Calculated properties

LDA gives trigonal ReSSe (P3m1) a density of states within about 0.4 eV of the Fermi level of 0.718 states/eV per atom.
PBE predicts that orthorhombic Ti$_2$VHfO$_8$ (Cmm2) (remark: doubtful: the average over energy may be far from the value at the Fermi level itself, and can even change the other way) has a density of states within about 0.4 eV of the Fermi level of 0.267 states/eV per atom.
PBEsol gives orthorhombic Ru$_5$PdGeSi$_5$ (Pmm2) (on the lattice of PdNi5GeSi5) a density of states within about 0.4 eV of the Fermi level of 0.664 states/eV per atom.
PBEsol gives orthorhombic NiCo$_5$HfGe$_6$ (Cmm2) (at 15 GPa) a density of states within about 0.4 eV of the Fermi level of 0.654 states/eV per atom, a spin polarisation near the Fermi level of 1.61 % and a largest spin moment on one atom of 0.101 μB.